Simulation summary

Within GGA-PBE, BeIn2Te4 [I-42m] is found to have a formation energy of -0.24 eV/atom.

Cs₅Ni₂B₃O₁₀ [No. 3] was studied in r2SCAN+U, where its formation energy equals -1.89 eV/atom.